Calculated properties

Task: estimate the r2SCAN+rVV10 with independent particles and HSE06's gap, at 589 nm result for Hg3AsSe4Br (space group P63mc, #186).
Answer: birefringence at 589 nm, if that lies below the direct gap 0.627 and refractive index at 589 nm, if that lies below the direct gap 3.35

Task: estimate the hybrid DFT (HSE06) result for double perovskite La2MgGeO6.
Answer: volume 11.7 Å³/atom

Q: What does r2SCAN+rVV10, harmonic give for ternary skutterudite Co2Ge3Se3 (element: Ge)?
A: The root-mean-square displacement of Ge along one axis at 298 K by r2SCAN with dispersion forces is 0.073 Å.

Task: estimate the r2SCAN+rVV10, from the optical spectrum result for BaPbI (space group P4/nmm, #129).
Answer: plasma energy of the free electrons 4.63 eV

Task: estimate the a learned potential, Reuss's bound at 300 K, on a structure that the potential relaxed and DFT didn't result for Mn4AlB4 (space group Immm, #71).
Answer: Reuss bulk modulus at 300 K by a learned potential 202.7 GPa

Q: What does DFT-PBEsol give for CsNaAc2O4 (space group P3m1, #156)?
A: The static dielectric constant is 20.8.

Q: What does hybrid DFT (HSE06) give for CsTaB2O6 (space group P-62m, #189)?
A: The calculated band gap is 4.37 eV.

Q: What does DFT (r2SCAN) give for InSn2I5 (space group I4/mcm, #140)?
A: The formation energy is -0.51 eV/atom.

Q: What does r2SCAN with spin-orbit coupling give for WSeS (space group P-6m2)?
A: The spin splitting at the valence edge in r2SCAN is 418 meV, the spin splitting at the conduction edge in r2SCAN is 26 meV and the valley splitting of the valence edge in r2SCAN is 418 meV.

Task: estimate the r2SCAN, on the structure from r2SCAN+D4 result for BiSI (space group Pmmn, #59).
Answer: electronic permittivity in r2SCAN 8.57

Q: What does anisotropic Eliashberg theory in r2SCAN give for Ba2Pt (space group R-3m, #166)?
A: The superconducting temperature by anisotropic Eliashberg theory in r2SCAN is 0.0 K.

Task: estimate the r2SCAN+rVV10 result for BiSbCI2 (space group P3m1, #156).
Answer: volume 27.6 Å³/atom

Task: estimate the DFT (r2SCAN) result for TmNi2In (space group Fm-3m) (remark: 4f levels left out).
Answer: calculated band gap 0.00 eV

Task: estimate the optB86b-vdW result for PtBr2F (space group Immm, #71).
Answer: volume 22.3 Å³/atom

Q: What does PBEsol, fully quasi-harmonic give for Ca3Ag3Sb2P (space group P-62m, #189)?
A: The mean linear thermal expansion at 300 K in the full quasi-harmonic approximation by PBEsol is 21.7 10⁻⁶/K.

Q: What does isotropic Eliashberg theory in PBEsol give for La2YGa2 (space group P4/mbm, #127)?
A: The superconducting temperature by isotropic Eliashberg theory is 2.8 K.

Task: estimate the r2SCAN+rVV10 result for Sr4BN3F2 (space group R-3m, #166).
Answer: volume 17.8 Å³/atom

Q: What does rev-vdW-DF2 give for AlICl6 (space group C2, #5)?
A: The density is 2.42 g/cm³ and the energy above competing phases is 45 meV/atom.
As measured, AlICl6 (monoclinic) has a density of 2.64 g/cm³ (single crystal, X-ray density, single-crystal X-ray diffraction).

Q: What does DFT (r2SCAN) give for Si17N21 (space group C2/m, #12)?
A: The calculated band gap is 2.71 eV.

Q: What does r2SCAN+rVV10 give for phosgenite-type Pb2(CO3)Br2?
A: The density is 6.73 g/cm³, the energy above competing phases is -20 meV/atom and the cohesive energy is 4.55 eV/atom.
In experiments on Pb2(CO3)Br2 (phase not stated), the density is 6.55 g/cm³ (single crystal, 288 K, synthetic tetragonal crystals, specific gravity).

Q: What does self-consistent phonons (a learned potential corrected by PBEsol, on DFT's structure as the potential relaxed it when warm) give for ScNiAs (space group F-43m, #216) (temperature: 300)?
A: The lowest static frequency in the superlattice at 300 K by SCPH in a potential corrected to PBEsol is 79 cm⁻¹, the static frequency of the softest mode that doubles the cell at 300 K by SCPH in a potential corrected to PBEsol is 122 cm⁻¹, the static frequency of the lowest optical mode at Γ at 300 K by SCPH in a potential corrected to PBEsol is 209 cm⁻¹, the static frequency of the lowest optical mode at Γ, if it's polar, at 300 K by SCPH in a potential corrected to PBEsol is 209 cm⁻¹, the anharmonicity σ at 300 K by SCPH in a potential corrected to PBEsol is 0.16 and the volume at 300 K by SCPH in a potential corrected to PBEsol is 16.06 Å³ per atom.

Task: estimate the DFT (r2SCAN) result for LiRuAl2 (space group Fm-3m, #225).
Answer: calculated band gap 0.00 eV

Q: What does r2SCAN+rVV10 give for Cd3SbI3 (space group Pm, #6)?
A: The formation energy is -0.45 eV/atom.

Task: estimate the DFT (r2SCAN) result for GaBr2O4(ClO2) (space group P21/m, #11).
Answer: formation energy -0.24 eV/atom

Task: estimate the time-dependent LDA result for RePtB (space group R-3m, #166).
Answer: main peak of electron energy loss by TDDFT 30.3 eV

Task: estimate the DFT-PBEsol result for Hf4PdAg (space group P4/mmm).
Answer: coherence length without defects 1887 nm, product of λ and the phonons' mean square energy 55 meV², London penetration depth without defects 63 nm and logarithmic mean energy of the phonons that couple 9.5 meV

Task: estimate the DFT-PBE result for NaPoI (space group P4/nmm, #129).
Answer: formation energy -0.75 eV/atom

Q: What does anisotropic Eliashberg theory in r2SCAN give for La4Bi3Te (space group Pm-3m)?
A: The superconducting temperature by anisotropic Eliashberg theory in r2SCAN is 0.0 K.

Task: estimate the r2SCAN+rVV10, for the best-conducting or the mean polarisation result for LiBaBiTe (space group P4/nmm, #129).
Answer: energy of the lowest plasmon for the best-conducting or the mean polarisation 2.11 eV

Task: estimate the optB86b-vdW result for RbPd2Se3 (space group P-3m1, #164).
Answer: magnetic moment 0.00 μB/atom

Q: What does the Bethe-Salpeter equation (on r2SCAN's bands) give for S3O8 (space group P1, #1) (gap: G0W0)?
A: The binding energy of the lowest singlet exciton by the Bethe-Salpeter equation is 2.747 eV, the height of the first bright exciton above the lowest singlet is 0.000 meV, the separation of the lowest singlet from the first that isn't dark is 0.000 meV, the total oscillator strength of the first bright exciton is 0.82 per nm³, the best-polarised oscillator strength of the first bright exciton is 2.4 per nm³ and the height of the lowest singlet exciton above the lowest triplet is 1233.4 meV.

Q: What does hybrid DFT (HSE06) give for magnesite (MgCO3)?
A: The calculated least direct gap is 7.77 eV, the density is 3.00 g/cm³ and the energy above competing phases is -124 meV/atom.
Experimentally, it has a density of 3 g/cm³ (magnesite, 288 to 293 K).